DFT results

| compound | symmetry | system | theory | remark | result |
|---|---|---|---|---|---|
| two-step thermal ALD of Rh on Rh(111) (first CpRh(CH2=CHCH=CH2), then N2O) | - | doses: 10 Pa for 2 s then 100 Pa for 10 s, with 5 s purges | a mean-field microkinetic model on rev-vdW-DF2 (worse than guessing on published processes) | this model missed its lab check; the precursor already loosens a ligand as it lands; the model has no sink for the precursor's carbon, so any that stays limits growth; self-limited growth | net Rh gain per ALD cycle at a substrate temperature of 300 °C 2.3 atoms/nm²; net Rh gain per ALD cycle at a substrate temperature of 400 °C 2.5 atoms/nm² |
| Si-terminated fluorite NiSi2(111) with 8.0 O atoms per nm², deposited at random and annealed | - | mean of 2 samples, cut with its top layer 0.78 Å above the next (Ni) layer, 151 Å² surface cell | r²SCAN | not checked against measurements | k∥-conserving fraction of electron reflection 0.54; electron interband reflection coefficient 0.37 |
| O-site N dopant in low-density a-InGaZnO4 (5.53 g/cc) | - | O site originally coordinated by Ga (1.83 Å), two Zn (1.98 and 2.49 Å) and In (2.16 Å) | HISS | a learned potential made the glass; not checked against measurements, and a related check on crystals missed; a single hole may be bound too weakly; one site in one model | (+/0) CTL below the CBM 2.04 eV; (0/−) CTL below the CBM 0.84 eV; (+/0) CTL above the VBM 1.40 eV; (0/−) CTL above the VBM 2.61 eV |
| amorphous 1:3:6 indium-gallium-zinc oxide | - | O atom (bonded to 2 Ga and 2 Zn; 2.76 Å from the defect) at an O vacancy holding two H (charge +2; as one H on metal and a hydroxyl; the missing O was bonded to 1 Ga and 3 Zn; nearest metals Ga at 1.7 Å, Zn at 2.0 Å, Zn at 2.1 Å, Zn at 2.4 Å and Ga at 3.3 Å) | r²SCAN | not checked against measurements; a learned potential made the glass; includes a lasting rearrangement of the glass; without the cell's charged background, about 0.2 eV higher per unit of positive charge; with the core hole its sign may differ | initial-state O 1s binding energy relative to the average for oxygen in the defect-free film 0.72 eV; defect-induced initial-state shift in the O 1s binding energy of the same atom 0.00 eV |
| amorphous In-Ga-Zn oxide (In:Ga:Zn = 2:1:1) | - | O atom (bonded to 3 In and 1 Zn at 2.03 to 2.38 Å), defect-free, quenched sample 2 | LAK on r2SCAN geometries | such values missed their lab check; a learned potential made the glass | oxygen-17 quadrupolar coupling C_Q 1.92 MHz |
| surface reaction BHCl_ads → BH_ads + Cl_ads on single-crystal Cu(111) | - | - | harmonic transition-state theory on rev-vdW-DF2 | this method missed its lab check on barriers | log10(k_1/s⁻¹), forward step, T = 200 °C 7.7; log10(k_1/s⁻¹), forward step, T = 300 °C 8.6; log10(k_1/s⁻¹), forward step, T = 400 °C 9.2; log10(k_rev/s⁻¹) at 300 °C, per site at unit coverages 9.1 |
| gas-phase dissociative ionization e⁻ + TaEtCl2 → TaEtCl⁺ (rearranged) + Cl + 2 e⁻ | - | - | CCSD(T)//ωB97X-D3(BJ) | not checked against measurements; a ground state's spin is unsure | thermodynamic threshold energy at 0 K 11.72 eV |
| alpha-quartz silicon(IV) oxide | #154 | (C_O–F_i) defect complex, charge 0, spin 1/2, about C1 symmetry, nucleus: O with 2 Si at 1.61 to 1.62 Å, 3.47 Å from the atom with the most spin | HSE06 | - | oxygen-17 hyperfine interaction tensor eigenvalue closest to zero -1.41 MHz; intermediate-magnitude principal value of the ¹⁷O hyperfine tensor -1.45 MHz; oxygen-17 hyperfine interaction tensor eigenvalue farthest from zero -3.12 MHz; A_iso^core(¹⁷O) 0.25 MHz |